We ran SG4 on monoclinic ZnRhCoB (space group #4) (remark: doubtful: it includes the strain energy of another functional's geometry) and found that its excess enthalpy over a mechanical mixture of Cmcm Rh2ZnB and Cmcm Co2ZnB is 36.12 meV per atom.

We ran r²SCAN+rVV10+SOC on monoclinic Sn3Zr2Se10 (space group #12) (remark: doubtful: it includes the strain energy of another functional's geometry) and found that its heat of formation is -0.87 eV/atom.